First-principles data

Crystal & Case & Theory & Remark & Quadrupole coupling C_Q of ¹⁷O [MHz] & Field-gradient asymmetry η \\
\hline
amorphous InGaZnO4 with a low mass density of 5.53 g cm⁻³ & O atom (bonded to 2 In and 2 Zn at 1.93 to 2.37 Å), quenched structure 5, no defects & r2SCAN & such values missed their lab check; a learned potential made the glass & 3.02 & 0.80 \\